First-principles data

At the transition-state theory on r²SCAN+rVV10 level, the reaction [C5H5N]* + Ru(dmbd)(CO)3 → [C5H5N]Ru(dmbd)(CO)2* + CO (Ru(dmbd)(CO)3 = tricarbonyl(2,3-dimethylbutadiene)ruthenium) at a full inhibitor layer of pyridine (bound by pyridine → pyridine*; 2.5 per nm²) on clean ruthenium (0001) surface (1.57 nm² surface unit cell, gas-phase pressure of 10 Pa) (remark: not checked against measurements; from a constrained structure, not a true saddle; with estimated vibrations) shows a log10 of the net rate per site in s⁻¹, ignoring competing reactions (150 °C) of -13.4, a log10 of the net rate per site in s⁻¹, ignoring competing reactions (250 °C) of -11.4 and a log10 of the net rate per site in s⁻¹, ignoring competing reactions (350 °C) of -10.0.

According to transition-state theory on ωB97M-V//r²SCAN+rVV10, the reaction O-[C4H12NSi]* + Hf(NMe2)4 → O-Hf(NMe2)3* + [C4H12NSi]NMe2 (Hf(NMe2)4 = tetrakis(dimethylamido)hafnium) at a full inhibitor layer of bis(dimethylamino)dimethylsilane (bound by SiMe2(NMe2)2 + H* → SiC4H12N* + C2H7N; 2.1 per nm²), less one molecule per cell, on OH-terminated amorphous SiO2 (4.1 OH nm⁻²) (1.45 nm² surface unit cell, gas-phase pressure of 10 Pa) (remark: not checked against measurements; one patch of a glass that a learned potential made; the reference layer relaxed to a lower form; the slab has a lower form; with estimated vibrations) has a log10 of the net rate per site in s⁻¹, ignoring competing reactions (150 °C) of -12.9, a log10 of the net rate per site in s⁻¹, ignoring competing reactions (250 °C) of -11.5 and a log10 of the net rate per site in s⁻¹, ignoring competing reactions (350 °C) of -10.5.

According to transition-state theory on r²SCAN+rVV10, the reaction WCl5 → WCl4* + Cl* at a full inhibitor layer of acetylacetone (enol) (bound by Hacac → C5H7O2* + ½ H2; 2.7 per nm²), less one molecule per cell, on clean tungsten (110) surface (1.48 nm² surface unit cell, gas-phase pressure of 10 Pa) (remark: not checked against measurements; the product can fall back, so it assumes a further step that takes 1 s; with estimated vibrations) has a log10 of the net rate per site in s⁻¹, ignoring competing reactions (250 °C) of -2.6, a log10 of the net rate per site in s⁻¹, ignoring competing reactions (400 °C) of -2.0 and a log10 of the net rate per site in s⁻¹, ignoring competing reactions (550 °C) of -1.6.

According to transition-state theory on optB88-vdW//r²SCAN+rVV10, the reaction O-H* + MoO2Cl2 → O-MoO2Cl* + HCl at a full inhibitor layer of pyrrole (bound by pyrrole + OH* → C4H4N* + H2O; 2.7 per nm²) on amorphous Al2O3 with 7.2 OH per nm² (1.11 nm² cell, gas at 10 Pa) (remark: not checked against measurements; one patch of a glass that a learned potential made; the slab has a lower form; with estimated vibrations) has a log10 of the net rate per site in s⁻¹, ignoring competing reactions (250 °C) of -0.5, a log10 of the net rate per site in s⁻¹, ignoring competing reactions (400 °C) of -0.5 and a log10 of the net rate per site in s⁻¹, ignoring competing reactions (550 °C) of -0.5.

At the transition-state theory on r²SCAN+rVV10 level, the reaction N-[C4H8O]* + HfCp2Me2 → N-Hf(C5H5)2Me* + [C4H8O]Me* (HfCp2Me2 = bis(cyclopentadienyl)dimethylhafnium) at a full inhibitor layer of butanal (bound by butanal → C4H8O*; 0.9 per nm²) on amorphous Si3N4 with surface densities of 4.3 NH2 and 4.3 NH per nm² (1.16 nm² surface unit cell, gas-phase pressure of 10 Pa) (remark: not checked against measurements; a structure isn't fully relaxed; from a constrained structure, not a true saddle; its edge-sharing tetrahedra may be unusually reactive; one patch of a glass that a learned potential made; the final products' energy is unknown; the slab has a lower form; with estimated vibrations) shows a log10 of the net rate per site in s⁻¹, ignoring competing reactions (150 °C) of -47.9, a log10 of the net rate per site in s⁻¹, ignoring competing reactions (250 °C) of -39.4 and a log10 of the net rate per site in s⁻¹, ignoring competing reactions (350 °C) of -33.5.

At the transition-state theory on r²SCAN+rVV10 level, the reaction O-H* + MoO2Cl2 → O-MoO2Cl* + HCl on OH-terminated amorphous HfO2 (6.7 OH nm⁻²) (1.19 nm² surface unit cell, gas-phase pressure of 10 Pa) (remark: this method missed its lab check on sticking probabilities; a lower path may exist; one patch of a glass that a learned potential made; with estimated vibrations) shows a log10 of the net rate per site in s⁻¹, ignoring competing reactions (150 °C) of 4.0, a log10 of the net rate per site in s⁻¹, ignoring competing reactions (250 °C) of 4.2, a log10 of the net rate per site in s⁻¹, ignoring competing reactions (350 °C) of 4.2 and a log10 of the net rate per site in s⁻¹, ignoring competing reactions (450 °C) of 4.1.

At the transition-state theory on optB88-vdW//r²SCAN+rVV10 level, the reaction MoO2Cl2 → MoO2Cl* + Cl* at a full inhibitor layer of butylphosphonic acid (bound by BuPO3H2 → PC4H10O3* + ½ H2; 5.9 per nm²), less one molecule per cell, on bare Mo(110) (1.54 nm² cell, gas at 10 Pa) (remark: not checked against measurements; from a constrained structure, not a true saddle; other bonds change too; the adsorbed precursor is ionized, so this holds only at about one per cell; the product can fall back, so it assumes a further step that takes 1 s; the reference layer relaxed to a lower form; the top may be a constrained point on the way into the layer; with estimated vibrations) shows a log10 of the net rate per site in s⁻¹, ignoring competing reactions (250 °C) of -8.0, a log10 of the net rate per site in s⁻¹, ignoring competing reactions (400 °C) of -8.8 and a log10 of the net rate per site in s⁻¹, ignoring competing reactions (550 °C) of -9.8.

According to transition-state theory on rev-vdW-DF2//r²SCAN+rVV10, the reaction HfCp(OMe)3 → Hf(C5H5)(OMe)2* + OMe* (with one of the surface's OH pulled off it and onto the Hf, so that the unit has no bond to the surface; HfCp(OMe)3 = (cyclopentadienyl)trimethoxohafnium) on Cu2O(100) with bridging OH at an areal density of 5.6/nm², standing in for copper's native oxide (1.43 nm² surface unit cell, gas-phase pressure of 10 Pa) (remark: this method missed its lab check on sticking probabilities; a product has no bond to the surface, and might desorb; the product can fall back, so it assumes a further step that takes 1 s; with estimated vibrations) has a log10 of the net rate per site in s⁻¹, ignoring competing reactions (150 °C) of -6.0, a log10 of the net rate per site in s⁻¹, ignoring competing reactions (250 °C) of -8.2, a log10 of the net rate per site in s⁻¹, ignoring competing reactions (350 °C) of -9.6 and a log10 of the net rate per site in s⁻¹, ignoring competing reactions (450 °C) of -10.7.

According to transition-state theory on rev-vdW-DF2//r²SCAN+rVV10, the reaction [C2H3O2]* + Ru(dmbd)(CO)3 → [C2H3O2]Ru(dmbd)(CO)2* + CO (Ru(dmbd)(CO)3 = tricarbonyl(2,3-dimethylbutadiene)ruthenium) at a full inhibitor layer of acetic acid (bound by AcOH → C2H3O2* + ½ H2; 5.6 per nm²) on TiN (100), bare (1.78 nm² surface unit cell, gas-phase pressure of 10 Pa) (remark: not checked against measurements; from a constrained structure, not a true saddle; its electronic state is in doubt; the final products' energy is unknown; with estimated vibrations) has a log10 of the net rate per site in s⁻¹, ignoring competing reactions (150 °C) of -52.6, a log10 of the net rate per site in s⁻¹, ignoring competing reactions (250 °C) of -43.2 and a log10 of the net rate per site in s⁻¹, ignoring competing reactions (350 °C) of -36.8.

According to transition-state theory on r²SCAN+rVV10, the reaction Ta(NMe2)5 → C10H29N5Ta* + H* (by C-H scission; Ta(NMe2)5 = pentakis(dimethylamido)tantalum) at a full inhibitor layer of butanethiol (bound by BuSH → C4H9S* + ½ H2; 6.1 per nm²), less one molecule per cell, on clean copper (111) surface (1.48 nm² surface unit cell, gas-phase pressure of 10 Pa) (remark: not checked against measurements; a surface atom is drawn up, over an unknown barrier; from a constrained structure, not a true saddle; the final products' energy is unknown; with estimated vibrations) has a log10 of the net rate per site in s⁻¹, ignoring competing reactions (150 °C) of -37.8, a log10 of the net rate per site in s⁻¹, ignoring competing reactions (250 °C) of -30.9 and a log10 of the net rate per site in s⁻¹, ignoring competing reactions (350 °C) of -26.2.